We ran r2SCAN meta-GGA on In2CuAgNi2 (P3m1, no. 156) and found that its density of states within about 0.2 eV of the Fermi energy is 0.444 states/eV per atom.
We ran TPSS on FeLiP (P4/nmm, no. 129) (P = 1.5 GPa) and found that its density of states within about 0.2 eV of the Fermi energy is 0.510 states/eV per atom.
When MoCrV8 (C2/m, no. 12) is calculated with vdW-DF-cx, the density of states within about 0.2 eV of the Fermi energy is 1.395 states/eV per atom.
When Ga6Au3Pd (P3m1, no. 156) (P = 4 GPa) is calculated with r2SCAN meta-GGA, the density of states within about 0.2 eV of the Fermi energy is 0.285 states/eV per atom.
When Hg2ZrSb (I-4m2, no. 119) (biaxial ε∥ = -2.4%, (001) plane) is calculated with r2SCAN+SOC, the density of states within about 0.2 eV of the Fermi energy is 0.424 states/eV per atom and the Fermi-surface average of vF is 4.988 10⁵ m/s.
We ran DFT-LDA on rocksalt YSe and found that its density of states within about 0.2 eV of the Fermi energy is 0.460 states/eV per atom and its Fermi-surface average of vF is 9.125 10⁵ m/s.
When PdHf2P (Cmcm, no. 63) is calculated with r2SCAN+D3(BJ), the density of states within about 0.2 eV of the Fermi energy is 0.577 states/eV per atom.
We ran HSEsol on In3Te (Imm2, no. 44) and found that its density of states within about 0.2 eV of the Fermi energy is 0.247 states/eV per atom and its Fermi-surface average of vF is 10.69 10⁵ m/s.